Calculated properties

When a single Mo atom adsorbed on the Ag(111) surface at a biaxial tensile strain of 1.5% is calculated with transition-state theory on RPBE with r2SCAN+rVV10's prefactor (remark: not checked against measurements; only a scale, as the barrier is under 3 kT), the k_hop per path along the easiest direction (T = 25 °C) is 4e+11 s⁻¹, the k_hop per path along the easiest direction (T = 100 °C) is 5e+11 s⁻¹, the k_hop per path along the easiest direction (T = 250 °C) is 6.4e+11 s⁻¹ and the k_hop per path along the easiest direction (T = 400 °C) is 7.3e+11 s⁻¹.
We ran DD-PBE0 on HSE06 geometries on the Nb_{Zr}-Ge_{Zr} associate in baddeleyite (ZrO2) (charge 0, spin 1/2, about C1 symmetry, nucleus: Ge with 3 O at 1.84 to 1.86 Å, part of the defect and with the most spin) (remark: this charge is never the stable one; the isotropic part lacks core polarization) and found that its isotropic ⁷³Ge hyperfine constant is -1038 MHz and its ⁷³Ge anisotropic hf coupling A_aniso (A∥ = A_iso + 2A_aniso) is -15.3 MHz.
We ran DFT (r2SCAN) on Al on Si's site next to interstitial H in alpha-quartz SiO2 in P3221 (net spin 0 μB at charge 0 and 1 μB at charge -1) (remark: one charge is never the lowest (negative U); such values missed their lab check) and found that its structural relaxation energy of the q = 0 state from the atomic positions of the q = -1 state is 5.30 eV.
We ran DD-r2SCAN on the v_{Ga}-As_{Ga} associate in GaAs (overall spin moment 0 μB when the defect charge is -1, 1 μB when it is -2) and found that its (−/2−) charge transition level above the VBM is 1.17 eV and its (−/2−) charge transition level below the CBM is 0.18 eV.
When the transition state of the gas-phase silylation MnCp2 + SiH4 → Mn(SiH3)Cp + CpH (sextet path) is calculated with ωB97X-D3(BJ), the interatomic distance R(H-C) of the incipient bond is 1.42 Å and the H–C Mayer bond order (forming bond) is 0.40.
When an In atom (bonded to 5 O; 3.62 Å from the defect) at an O vacancy (charge +2; the missing O was bonded to 1 Ga and 2 Zn; nearest metals Zn at 2.3 Å, Zn at 2.4 Å, Ga at 2.5 Å, Zn at 2.9 Å and Ga at 3.0 Å) in amorphous oxide with a metal composition of In:Ga:Zn = 1:3:6 is calculated with HSE06 on r2SCAN geometries (remark: such values missed their lab check, which had only other elements; a learned potential made the glass), the ¹¹⁵In C_Q is 183 MHz.
When a hydroxyl's O at interstitial H (charge -1; with two electrons trapped on metals) in amorphous In-Ga-Zn oxide (In:Ga:Zn = 5:1:3) is calculated with HSE06 on r2SCAN geometries (remark: such values missed their lab check; a learned potential made the glass; most sites may ionize in a larger cell; some sites aren't minima in HSE06; most sites include a lasting rearrangement of the glass; most sites are probably less stable than at charge +1), the ¹⁷O NMR quadrupolar coupling magnitude abs(C_Q), averaged over 26 sites is 4.81 MHz, the 26-site minimum of the magnitude of C_Q = eQV_zz/h for O-17 is 1.78 MHz, the upper end of the range of ¹⁷O C_Q magnitudes across 26 sites is 7.15 MHz, the spread (1 s.d.) in the absolute value of the nuclear quadrupole coupling constant C_Q of ¹⁷O among 26 sites is 1.20 MHz, the ¹⁷O C_Q magnitude (mean of the 10 sites with 2 In and 1 Zn neighbors) is 4.57 MHz and the average of abs(C_Q) for oxygen-17 over the 4 sites where it is bound to 3 In is 4.57 MHz.
When an O atom (neighbours Zn at 1.91 Å (which has 4 O), In at 2.09 Å (5 O), In at 2.11 Å (5 O); 2.46 Å from the defect) at an O vacancy (charge 0; the missing O was bonded to 2 In and 1 Ga; nearest metals Ga at 1.5 Å, In at 1.7 Å, In at 2.5 Å, Ga at 2.8 Å and Zn at 3.1 Å) in amorphous In-Ga-Zn oxide (In:Ga:Zn = 2:3:1) is calculated with HSE06 ΔSCF on r2SCAN geometries (remark: not checked against measurements; a learned potential made the glass), the O 1s core-level binding energy shift relative to the O average in the defect-free film is -0.08 eV.
We ran DFT (r2SCAN) on an O atom (bonded to 2 In and 1 Zn at 1.96 to 2.05 Å) in amorphous oxide with a metal composition of In:Ga:Zn = 4:1:1 (defect-free quenched configuration #5) (remark: such values missed their lab check; a learned potential made the glass) and found that its ¹⁷O quadrupolar coupling constant C_Q is 4.72 MHz and its quadrupolar asymmetry parameter ηQ is 0.69.
We ran r2SCAN on HSE06 geometries on the point defect Zn_{Hf} in HfZrO4 in Pc (polar orthorhombic phase, Hf and Zr in alternate (001) planes, charge -1, spin 1/2, about C1 symmetry, nucleus: O with 2 Zr at 2.05 to 2.14 Å and 1 Hf at 2.15 Å, 2.77 Å from the atom with the most spin) (remark: this charge is never the stable one) and found that its quadrupolar coupling constant χ of oxygen-17 is 2.10 MHz and its site spin magnetisation (Voronoi-cell integration) is 0.027 electrons.
We ran B3LYP-D4/C-PCM on the first intermediate (IM1) in the aqueous reaction of the HF2⁻ ion with Si(OH)3-NHSiH3 (silicon nitride cluster model, Si-N cleavage) (4 further explicit waters, etchant at 1 mol/L, associative path; at this point: adduct) and found that its Si-N bond distance (bond to the leaving group) is 1.758 Å, its silicon–fluorine distance in the new bond is 1.763 Å and its angle between the newly bound group and the leaving group at the reaction center is 87 °.
When Se on C's site in 4H-SiC in P63mc (4H polytype, charge +1, spin 1/2, on the hexagonal site of C, about Cs symmetry, nucleus: Si with 4 C at 1.87 to 1.90 Å, 3.14 Å from the atom with the most spin, mean of 2 alike) is calculated with r2SCAN on HSE06 geometries, the site spin magnetisation (Voronoi-cell integration) is 0.014 electrons.
When the Y_{Zr}-P_{Si} associate in ZrSiO4 in I41/amd (charge +1, spin 1/2, about Cs symmetry, nucleus: Y with 8 O at 2.20 to 2.50 Å, part of the defect, 2.5 Å from the atom with the most spin) is calculated with r2SCAN on HSE06 geometries, the site spin magnetisation (Voronoi-cell integration) is -0.004 electrons.
When one impact of a neutral 35 eV Ar atom on restructured model of amorphous Si3N4 containing NH2 and NH (normal incidence, impact line 1.12 Å from a N atom 4.2 Å below the top and 0.41 Å from a Si atom 5.2 Å below the top, slab at 0 K, at peak force on the projectile) is calculated with RPBE on r2SCAN geometries (remark: not checked against measurements; one trajectory, not a mean; a learned potential made the glass), the E_pot − E_pot(slab at rest, projectile at ∞) is 15.21 eV.
We ran ωB97M-V//ωB97X-D3(BJ) on the gas-phase protolysis NiCp(NO) + HCl → NiCl(NO) + CpH (remark: this method missed its lab check on transition metals' reaction enthalpies; spin-contaminated) and found that its enthalpy of reaction at 298 K is 35.8 kJ/mol, its free enthalpy of reaction ΔrG at 100 °C and 1 bar is 22.5 kJ/mol, its free enthalpy of reaction ΔrG at 200 °C and 1 bar is 19.1 kJ/mol, its free enthalpy of reaction ΔrG at 300 °C and 1 bar is 15.8 kJ/mol and its free enthalpy of reaction ΔrG at 400 °C and 1 bar is 12.7 kJ/mol.
When the reaction PH3(g) → PH2* + H* (dissociative adsorption; PH2 goes to the In atom and H to the Sb atom) at two bonded surface atoms (bare In and bare Sb) on InSb(110) surface without adsorbates (A = 1.80 nm² per surface cell) is calculated with HSE06-D3(BJ)//r2SCAN+rVV10 (remark: not checked against measurements), the reactant adsorption energy (negative if bound) is -0.80 eV and the energy change on going from the separated reactants to the product is -0.37 eV.
When I_{i} diffusion in Ti2N in P42/mnm (least favorable direction for diffusion, contained in the (001) plane) is calculated with r2SCAN+rVV10 + harmonic transition-state theory on rescaled r2SCAN geometries and vibrations (remark: not checked against measurements; the lowest interstitial has a host atom off its site, which may take a high barrier to reach; in the undisturbed crystal it would dissolve less, bind to vacancies more strongly and perhaps move faster; the small cell strains the interstitial, raising its energy; the small cell strains the saddle, raising its energy; one saddle of the network is mostly a move of host atoms, with an assumed prefactor; most of the impurity would be trapped at vacancies, so a measured diffusivity would be lower; reaching this path from the most stable site may cost more), the log10 diffusivity (m²/s, T = 100 °C) is -35.8, the log10 diffusivity (m²/s, T = 400 °C) is -22.8, the log10 diffusivity (m²/s, T = 800 °C) is -16.8, the Arrhenius activation energy Ea of diffusion at 400 °C is 2.16 eV and the log10 of the diffusion pre-exponential factor D0 (m²/s) at 400 °C is -6.7.
We ran DFT (r2SCAN) on Sr-Ta co-doped m-HfO2 (P21/c), 3.12 cat% Sr and 6.25 cat% Ta (relaxed lattice parameters and positions (zero stress), one Hf29Ta2SrO64 SQS, no configurational averaging) (remark: not checked against measurements) and found that its E − E_Pca2_1 is -54.6 meV per formula unit.
When an O atom (bonded to 3 Ga at 1.84 to 1.89 Å) (the lower in coupling of 2 such) in Ga-Zn-O in the amorphous phase (Ga:Zn at. ratio 2:1) (defect-free quenched configuration #3) is calculated with DFT (r2SCAN) (remark: such values missed their lab check; a learned potential made the glass), the ¹⁷O quadrupolar coupling constant C_Q is 5.49 MHz and the quadrupolar asymmetry parameter ηQ is 0.19.
When the reaction of water with SiF3–CH2Si(OH)3 (model compound for SiC or SiCO) that cleaves the Si–C linkage in aqueous solution (extra explicit H2O: 3, medium: pure water, mechanism: associative) is calculated with PBE0-D3(BJ)/SMD//B3LYP-D4 (remark: this method missed its lab check), the ΔG‡ at 25 °C (maximum rise in G from the reactants or any prior minimum) is 152.4 kJ/mol and the log₁₀(k_TST/s⁻¹) per bond (pure H₂O, 25 °C) is -13.9.
We ran RPBE//rev-vdW-DF2 on the reaction Al(N(CH3)2)2(Cp)* → Al(N(CH3)2)2* + (Cp)* on Al/Cu-terminated η2-CuAl(001) (axes b < c < a) (remark: the barrier may be too low, as DFT didn't follow the whole path) and found that its transition-state level on the energy profile, with the gas-phase reactant as zero is -0.54 eV.
When a Zn atom (neighbours O at 1.95, 1.98, 2.03, 2.10 and 2.46 Å; nearest metal Zn at 2.70 Å) in amorphous In-Zn oxide (In:Zn = 1:2) (defect-free, quenched sample 3) is calculated with r2SCAN ΔSCF (remark: not checked against measurements; a learned potential made the glass), the Zn 2p core-level binding energy shift relative to the Zn average in the defect-free film is 0.03 eV.
When the point defect Os_{Ga} in GaP (overall spin moment 0 μB when the defect charge is +1, 1 μB when it is 0) is calculated with DD-r2SCAN (remark: such values missed their lab check), the structural relaxation energy of the q = +1 state from the atomic positions of the q = 0 state is 0.19 eV, the S (q = +1, from the q = 0 geometry) is 9.5, the effective vibrational quantum ħΩ at charge +1 along the generalized coordinate Q between charge states +1 and 0 is 18 meV, the structural relaxation energy of the q = 0 state from the atomic positions of the q = +1 state is 0.19 eV, the S (q = 0, from the q = +1 geometry) is 9.5 and the effective vibrational quantum ħΩ at charge 0 along the generalized coordinate Q between charge states +1 and 0 is 19 meV.
When the elementary step SiH2Cl2* → SiHCl2* + H* on the Si termination of Mo3Si(110) at 14.8 nm⁻² F precoverage (in-plane cell area 1.35 nm²) is calculated with RPBE//rev-vdW-DF2 (remark: not checked against measurements; the surface itself rearranges; the layer rearranges into a lower form than its reference; it may split as it lands; the layer rearranges into a higher form than its reference, and a lower one may exist; the layer has a lower arrangement that the search missed; may include a further rebuilding of the surface), the energy of reaction with all species adsorbed separately is 1.08 eV.
We ran PBEsol ΔSCF on r2SCAN+rVV10 geometries on a C atom (bonded to O and 2 C) of intact adsorbed hexafluoroacetylacetone (enol) on hydroxylated hexagonal La2O3(0001) (10.0 OH/nm²) (adsorbed at a surface density of 0.83 × 10¹⁴ per cm²) (remark: not checked against measurements; one of several forms of this termination; the surface is metastable, as it has a lower form; a bond of the surface opens; a little less sure, as it converged slowly) and found that its chemical shift in C 1s binding energy against C bonded to O and 2 C in gaseous 1,1,1,5,5,5-hexafluoro-2,4-pentanedione (bonds of 1.31, 1.36 and 1.52 Å to heavy atoms) is -3.98 eV.
When BP (F-43m) with Si on 3.12% of the B sites (1.3×10²¹ cm⁻³) (periodic array of neutral dopants, at the undoped r2SCAN lattice, no spin-orbit coupling) is calculated with LAK on r2SCAN geometries (remark: not checked against measurements), the Fermi energy above the conduction band edge for jellium doping of the pure host to the same electron density is 0.297 eV.
We ran HSE06 on r2SCAN+rVV10 geometries on a CuInP2S6-type monolayer of AgGaP2Se6 (relaxed from a polar start) (remark: not checked against measurements; it has no polar well) and found that its V(top vacuum) − V(bottom vacuum) is 0.000 V.
When interstitial O in the near-interface region of the Al2O3/Al0.25Ga0.75N(0001) system (0.9 Å into the amorphous Al2O3 from interface 1, the Ga face, (0001), of Al0.25Ga0.75N against Al2O3, bonded to 3 Al at charge +1, bonded to 3 Al at charge -2, Fermi level at the VBM of Al0.25Ga0.75N, against O2 molecules) is calculated with hybrid DFT (HSE06) (remark: one site in one model; the defect moves or rebonds away from this site; its depth differs with its charge; not checked against measurements), the ΔEf, charge state +1 is 0.02 eV.
We ran DFT (r2SCAN) on an In atom (bonded to 6 O; 2.50 Å from the defect) at an O vacancy holding two H (charge +2; as one H on metal and a hydroxyl; the missing O was bonded to 4 In; nearest metals In at 2.1 Å, In at 2.2 Å, In at 2.5 Å, In at 2.6 Å and Ga at 3.6 Å) in In-Ga-O in the amorphous phase (In:Ga at. ratio 2:1) (remark: such values missed their lab check, which had only other elements; a learned potential made the glass) and found that its ¹¹⁵In C_Q is -270 MHz and its quadrupolar asymmetry parameter ηQ is 0.55.
We ran TASK on r2SCAN geometries on Zn2SnO4 (P4122) with Mo on 3.12% of the Zn sites (7.7×10²⁰ cm⁻³) (periodic array of neutral dopants, site beside 6 O, at the undoped r2SCAN lattice, no spin-orbit coupling) (remark: the same calculation in HSE06 missed its lab check) and found that its calculated shift in bandgap energy from the undoped to the doped crystal (host-like band edges) is -0.002 eV.
We ran HSE06 on r2SCAN geometries on an O atom (bonded to 3 In and 1 Zn; 3.68 Å from the defect) at an O vacancy holding one H (charge +1; as H on metal; the missing O was bonded to 4 In; nearest metals In at 2.1 Å, In at 2.2 Å, In at 2.4 Å, In at 2.8 Å and Zn at 3.7 Å) in In-Zn-O in the amorphous phase (In:Zn at. ratio 2:1) (remark: such values missed their lab check; a learned potential made the glass; the structure isn't a minimum in HSE06) and found that its ¹⁷O quadrupolar coupling constant C_Q is 1.29 MHz.
When polar orthorhombic (Pca21) ZrO2 with Sr on 3.12% of the cation sites, compensating vacancies on 1.56% of the O sites and uncompensated vacancies on 3.12% of the O sites (stress-free, one quasi-random Zr31SrO61 cell, uniform polarization reversal with oxygen crossing the cation planes, through Pbcm) is calculated with r2SCAN+rVV10 (remark: not checked against measurements), the ferroelectric switching barrier is 122.6 meV per formula unit, the ΔE(reversed − initial), same dopant site occupancy is 11.9 meV per formula unit and the spontaneous polarisation along c, taken as half the switched charge is 64.4 μC/cm².